First-principles data

Within DFT-PBEsol, TiNiSi<sub>2</sub> (space group P4/mmm) is found to have an a-axis lattice constant of 3.775 angstrom, a cell length c of 3.503 angstrom, a crystal density of 5.413 g/cm^3, an average distance from each atom to its closest neighbor of 2.575 angstrom, a minimum first-shell coordination distance d<sub>min</sub> of Ti of 2.575 angstrom and a maximum first-shell bond length around titanium of 2.669 angstrom.

Within PW91, HfTi<sub>2</sub>N<sub>3</sub> (space group P-3m1) is found to have a density of states within about 0.2 eV of the Fermi energy of 0.350 states/eV per atom.